hcp Ru(0001)–Cl–Ru(0001) junction with 12.3 Cl atoms per nm², listed from the bottom up, close-packed rows parallel by r2SCAN (remark: an idealized interface) -> σ_Bader(Cl) -5.9 e/nm²